{"formula": "hydroxylated α-cristobalite SiO2(101) (single silanols, 4.9 OH/nm²)", "case": "reaction Si-O-H* + Zr(NMe2)4 → Si-O-Zr(NMe2)3* + HNMe2 (next cycle's ligand exchange; following O-H* + SiCl4 → O-SiCl3* + HCl and then O-SiCl3* + H2O → O-SiCl2(OH)* + HCl and then O-SiCl2(OH)* + H2O → O-SiCl(OH)2* + HCl and then O-SiCl(OH)2* + H2O → O-Si(OH)3* + HCl; the grafted Si is bonded to one O of the surface), 1.63 nm² cell", "xc": "r2SCAN+rVV10", "remark": "this method missed its lab check on barriers; no saddle was found; the barrier from the intact adsorbed state is unknown", "energy barrier from the path's initial state [eV]": 0.00, "effective activation barrier E_eff (maximum height of any state above any preceding state, desorption included) [eV]": 0.73}
{"formula": "YAl3N4", "sg": "Cm", "case": "Cd on Y's site, an ordered alloy, with the pure elements as reservoirs", "xc": "rev-vdW-DF2 with HSE06 band edges", "remark": "not checked against measurements", "defect formation energy E^f for a mid-gap Fermi level [eV]": 3.67, "favoured charge state with the Fermi energy at the middle of the band gap [e]": -1}
{"formula": "In-Ga-Zn oxide (amorphous, 2:3:1 metal atomic ratio)", "case": "O atom (neighbours Ga at 1.86 Å (which has 4 O), Ga at 1.91 Å (4 O), In at 2.11 Å (5 O); 3.36 Å from the defect) at an O vacancy holding one H (charge +1; as H on metal; the missing O was bonded to 1 In and 2 Ga; nearest metals Ga at 1.8 Å, In at 1.9 Å, Ga at 2.8 Å, Ga at 3.3 Å and Ga at 3.4 Å)", "xc": "LAK on r2SCAN geometries", "remark": "such values missed their lab check; a learned potential made the glass", "NQCC C_Q for ¹⁷O [MHz]": 4.95, "EFG asymmetry parameter η": 0.22}
{"formula": "Ge(111), with one H on each top Ge atom", "case": "etch step (*Ge)2GeF2 + HF(g) + HF(g) → (*Ge)GeF3 + *GeH + HF(g) (HF breaking the Ge-Ge back bond, with a second HF as the proton's relay; once the site has reacted with 1 HF), 1.25 nm² cell", "xc": "transition-state theory on HSE06-D3(BJ)//r2SCAN+rVV10 with a ωB97M-V cluster correction", "remark": "r2SCAN+rVV10 missed its lab check on barriers; a lower path may exist", "log₁₀ of the surface reaction rate constant k (s⁻¹) from the adsorbed state at 25 °C": -33.4, "log₁₀ of the surface reaction rate constant k (s⁻¹) from the adsorbed state at 250 °C": -14.1, "log₁₀ of the surface reaction rate constant k (s⁻¹) from the adsorbed state at 600 °C": -3.9}